CsLuO2 [P4/nmm]
functional: r2SCANh
calculated minimum direct band gap: 4.21 eV
volumetric mass density: 6.77 g cm⁻³
energy relative to the most stable decomposition products: 30 meV atom⁻¹
observed: CsLuO2 (phase not stated): density 7.8 g/cm³

NaClO4 [F-43m]
functional: GGA-PBE
calculated minimum direct band gap: 4.47 eV